Calculated properties

Calculations on an O atom (bonded to 2 Ga and 1 Zn; 2.80 Å from the defect) at an O vacancy (charge +2; the missing O was bonded to 2 In and 1 Zn; nearest metals In at 2.0 Å, In at 2.1 Å, Zn at 2.3 Å, Ga at 3.1 Å and Zn at 3.2 Å) in reduced-density amorphous InGaZnO4 (ρ = 5.24 g cm⁻³) with r2SCAN meta-GGA (remark: such values missed their lab check; a learned potential made the glass; includes a lasting rearrangement of the glass; the sign means little, as η is near 1) yield a ¹⁷O NMR quadrupolar coupling parameter C_Q of -2.93 MHz and an asymmetry parameter η of the electric field gradient tensor of 0.96.